First-principles data

1. InAg8Te6 (P1), far pair: PBEsol shortest distance between the two In atoms 4.696 Å
2. cubic BaMg$_3$(110) surface (Fm$\bar{3}$m, cubic), 16.5 Å thick layer: r²SCAN work function 2.58 eV
3. Au7AgIn2Sb2 (C2/m), P substituting for Sb, 1 in 4: PBEsol density of states within about 0.4 eV of the Fermi level 0.378 states/eV per atom
4. tetragonal NiTaO$_4$(110) surface (I4$_1$md, tetragonal), 11.6 Å thick layer: r²SCAN largest spin moment on one atom 1.057 μB